Q: What does r2SCAN give for VNi7 (space group Fm-3m) (remark: doubtful)?
A: The lattice constant a is 7.000 Å, the density is 8.943 g/cm³ and the mean distance to the nearest neighbour is 2.475 Å.

Q: What does LAK give for Sc3RuIr2Al3 (space group P-62m) (-3.6% uniaxial strain along [0001])?
A: The density of states within about 0.2 eV of the Fermi level is 0.726 states/eV per atom.

Task: estimate the WC result for rhombohedral Hg₆S₅Te (space group #146).
Answer: energy of formation -0.3 eV/atom

Q: What does HSE06 give for Pb2FeNbO6 (space group Fm-3m) (remark: not the ground state)?
A: The volume is 13 Å³/atom.

Task: estimate the r2SCAN result for Ag2ZnSiS4 (space group Pc) (+1.5% uniaxial strain along [010]).
Answer: mean electron mass 0.22 m_e

Q: What does PBEsol give for rhombohedral SrReF₆ (space group #166)?
A: The elastic constant C11 is 70.19 GPa, the elastic constant C12 is 63.13 GPa, the elastic constant C13 is 41.18 GPa, the elastic constant C33 is 129.5 GPa, the elastic constant C44 is 15.74 GPa and the largest spin moment on one atom is 1.688 μB.

Q: What does HSEsol give for trigonal RbCuInF₆ (space group #149)?
A: The calculated band gap is 0.0 eV.

Task: estimate the PBEsol result for rhombohedral NiO (nickel oxide) (space group #166) (under uniaxial strain of +1.5% in the [11̄00] direction, other dimensions fixed).
Answer: mean distance to the nearest neighbour 2.065 Å, shortest distance from Ni to its first shell of neighbours 2.065 Å and longest distance from Ni to its first shell of neighbours 2.081 Å

Q: What does SCAN give for hexagonal Hf₃Zr₃PdSb₂ (space group #189)?
A: The density of states within about 0.2 eV of the Fermi level is 0.613 states/eV per atom.

Task: estimate the r2SCAN result for Ag2Ga2SSe3 (space group P1) (P1 order with 67% unlike pairs).
Answer: volume 24 Å³/atom

Task: estimate the PBEsol result for SrScS2 (space group Imma) (P-1 order).
Answer: volume 21 Å³/atom

Task: estimate the HSE06 result for 6H-zinc sulfide (space group #186) (+1.5% uniaxial strain parallel to [112̄0]).
Answer: calculated band gap 3.3 eV
Experimentally, unstrained ZnS (6H, P63mc) has a band gap of 3.84 eV.

Q: What does HSE06 give for hexagonal LaYNi₄Ga₂ (space group #187) ((0001) plane strained biaxially by +3.6%)?
A: The calculated band gap is 0.0 eV.

Q: What does Stillinger-Weber (force field) give for rhombohedral ordered Zn₀.₇₅Hg₀.₂₅S₀.₅Se₀.₅ (space group #160)?
A: The elastic constant C44 is 28.41 GPa, the Poisson's ratio (Hill average) is 0.321, the longitudinal speed of sound in a polycrystal is 4.459 km/s, the transverse speed of sound in a polycrystal is 2.288 km/s and the elastic Debye temperature is 269.5 K.

Task: estimate the PBEsol result for tetragonal CuAlS₂ (copper aluminum disulfide) (space group #84).
Answer: elastic Debye temperature 191.6 K

Q: What does HSE06 give for rhombohedral Pb₄SnSe₂Te₃ (space group #160) (under 4 GPa pressure)?
A: The change in volume is -7.219 %.

Q: What does TM give for ZrRuCuAl (space group F-43m)?
A: The volume is 15 Å³/atom.

Task: estimate the HSE06 result for Sr2LaTaO6 (space group R-3) (on the lattice of Ca2LaTaO6).
Answer: calculated band gap 5.4 eV

Q: What does PBEsol give for triclinic ordered RbSbTe₀.₅Se₁.₅ (space group #1)?
A: The lowest optical phonon at the zone centre (negative if imaginary) is 27.56 cm⁻¹.

Q: What does mBEEF give for Ni2CuAl (space group Pmmn)?
A: The density of states within about 0.2 eV of the Fermi level is 0.404 states/eV per atom.

Q: What does PBEsol+SOC give for tetragonal HfFe₄Zn₂Ge (space group #123)?
A: The density of states within about 0.2 eV of the Fermi level is 0.948 states/eV per atom, the largest spin moment on one atom is 1.588 μB and the largest orbital moment on one atom, in size is 0.058 μB.

Q: What does HSE06 give for Zr3In2Ga (space group P4/mmm) (remark: without LO-TO splitting)?
A: The top optical phonon is 213 cm-1.

Q: What does SevenNet-0 (machine-learned potential) give for tetragonal Hf₅Ni₃ (space group #123)?
A: The bulk modulus is 129 GPa.

Task: estimate the PBEsol result for Ni2Pd8Ga (space group C2/m) (spins ferromagnetic).
Answer: lattice constant a 13.59 Å, lattice constant b 3.868 Å, lattice constant c 5.994 Å, density 11.36 g/cm³, mean distance to the nearest neighbour 2.612 Å and β of the conventional cell 105.6 °

Q: What does optB88-vdW+SOC give for CoNi2Pb (space group P4/mmm)?
A: The net moment is 0.3 μB/atom.

Q: What does MACE-MPA-0 (machine-learned potential) give for Fe2Co3Zn (space group P-3m1)?
A: The lowest optical phonon at the zone centre (negative if imaginary) is 90.62 cm⁻¹.

Task: estimate the r2SCAN result for tetragonal ordered Ba₀.₅Ca₀.₅Te (space group #123) (cell parameters taken from BaSrTe₂).
Answer: mean distance to the nearest neighbour 3.450 Å and mean distance from the Ca site to its 6 nearest neighbours 3.451 Å

Task: estimate the PBEsol result for orthorhombic V₂WRu₃Si₃ (space group #38).
Answer: volume 13 Å³/atom

Task: estimate the PET-MAD-S 1.6+D3(BJ) (machine-learned potential) result for orthorhombic ordered Mg₀.₂Zn₀.₈Se₀.₈Te₀.₂ (space group #44).
Answer: shear modulus (Hill average) 25.80 GPa, Young's modulus (Hill average) 67.30 GPa, Poisson's ratio (Hill average) 0.304, longitudinal speed of sound in a polycrystal 4.273 km/s, transverse speed of sound in a polycrystal 2.266 km/s and elastic Debye temperature 261.0 K

Q: What does Stillinger-Weber (force field) give for orthorhombic CdHg₂SSe₂ (space group #44)?
A: The shear modulus (Hill average) is 24.59 GPa, the Young's modulus (Hill average) is 64.34 GPa, the Poisson's ratio (Hill average) is 0.308, the longitudinal speed of sound in a polycrystal is 3.507 km/s, the transverse speed of sound in a polycrystal is 1.845 km/s and the elastic Debye temperature is 204.8 K.

Task: estimate the r2SCAN result for monoclinic WCo₂ (space group #12) (under 6 GPa pressure).
Answer: lattice constant a 8.040 Å, lattice constant b 3.564 Å, lattice constant c 5.110 Å, density 14.34 g/cm³, mean distance to the nearest neighbour 2.476 Å and shortest distance from W to its first shell of neighbours 2.453 Å

Task: estimate the r2SCAN+rVV10 result for trigonal ordered MoTaS₂.₅Te₁.₅ (space group #156) (remark: doubtful: the run may have ended in a false, metastable or unconverged electronic or spin state).
Answer: net moment 0.1 μB/atom